Simulation summary

| compound | case | method | remark | result |
|---|---|---|---|---|
| amorphous oxide of Ga and Zn in the atomic ratio 1:1 | Zn atom (bonded to 4 O; 3.81 Å from the defect) at an O vacancy holding one H (charge -1; as H on metal; the missing O was bonded to 1 Ga and 2 Zn; nearest metals Zn at 1.5 Å, Zn at 2.1 Å, Ga at 2.7 Å, Ga at 2.9 Å and Ga at 3.4 Å) | HSE06 on r2SCAN geometries | such values missed their lab check; a learned potential made the glass; metals trap two of the electrons | ⁶⁷Zn quadrupolar coupling constant C_Q 34.6 MHz |
| polar Pca2₁ Hf0.5Zr0.5O2 with cation-site fractions of 6.25% Ge and 6.25% Ce | no applied stress, one SQS realization with cell contents Hf14Zr14Ge2Ce2O64 | HSE06 | not checked against measurements; uncertain, as one strain is very soft | B_VRH 175 GPa; VRH shear modulus 80 GPa |